Simulation summary

Formula  Symmetry  Theory  Result
K3Sr2PtO6  C2/m  r²SCAN  ΔE to next VB (same spin) 0.02 eV
La2NiGe3  Pmm2, #25  r²SCAN  nearest-neighbour bond length d(Ni–Ge) 2.32 Å; nearest-neighbour spacing d(Ge–Ge) 2.53 Å; nearest-neighbour bond length d(La–Ge) 3.14 Å; nearest-neighbour bond length d(La–Ni) 3.16 Å
La3Pd8Ga3  C2/m, #12  r²SCAN  average QTAIM charge of La 1.59 e; average QTAIM charge of Pd -0.70 e; average QTAIM charge of Ga 0.29 e
gallium vanadate  Pnc2, #30  r²SCAN  Bader volume averaged over Ga sites 7.0 Å³; Bader volume averaged over V sites 6.3 Å³; Bader volume averaged over O sites 11.3 Å³
Na8SnSi6O18  R-3m, #166  r2SCAN shifted to the HSE06 gap  direct optical absorption onset E_onset at 1 μm⁻¹ 6.27 eV; calculated absorption onset relative to the band gap 0.32 eV; direct optical absorption onset E_onset at 10 μm⁻¹ 7.54 eV; α_dir(589 nm) 0.00 per μm; photovoltaic efficiency limit of a 0.5 μm film from direct optical transitions 0.0 %
Ag2SiTe3  Cmc21, #36  r2SCAN+rVV10 shifted to the HSE06 gap  calculated absorption onset relative to the band gap 0.10 eV; direct optical absorption onset E_onset at 10 μm⁻¹ 1.83 eV; α_dir(589 nm) 20 per μm; photovoltaic efficiency limit of a 0.5 μm film from direct optical transitions 30.4 %
Ba3Rh4Si16  I4/mmm, #139  r²SCAN  hyperbolic spectral bandwidth Δ(ħω) 0.00 eV; avg. Im ε_inter for λ from 800 to 2500 nm 43
Ba3AsP  P21/c, #14  r2SCAN+rVV10  bulk modulus K 30 GPa
Cu5Sb2  Ibam, #72  r²SCAN  Bader volume averaged over Cu sites 12.5 Å³; Bader volume averaged over Sb sites 22.0 Å³
NbCo4Ni  F-43m  r²SCAN  bulk modulus K 203 GPa
KEuFeH6  F-43m  r²SCAN  ΔE to next VB (same spin) 0.00 eV; energy separation between the spin-up and spin-down valence-band maxima 1.49 eV
NiPd5Pt6  Immm  r²SCAN  average QTAIM charge of Ni 0.54 e; average QTAIM charge of Pd 0.12 e; average QTAIM charge of Pt -0.19 e
Fe2TiSi  P4/mmm, #123  r²SCAN  bulk resistivity times mean free path along the axis where the product is largest 372 ×10⁻¹⁶ Ω m²
CaSc2TiO6  R3  r2SCAN+SOC  hole-band spin splitting 0.00 meV; CB spin splitting 12 meV
LaRh2Bi2  P21/m, #11  r²SCAN  unscreened Drude plasma frequency ħω_p 3.50 eV; minimum principal-axis bare plasma energy ħω_p,min 2.59 eV; position of the lowest plasmon resonance 11.57 eV; absorptance averaged over the solar spectrum in the opaque limit 45 %; VLT (10 nm film) 34 %; hyperbolic spectral bandwidth Δ(ħω) 0.00 eV
Au2SeS  Cm, #8  r2SCAN+rVV10  effective mass mn* for electrons 19° away from [101] 0.17 m₀; electron m* (∥ b) 0.19 m₀; effective mass mn* for electrons 3° away from [10−1] 2.7 m₀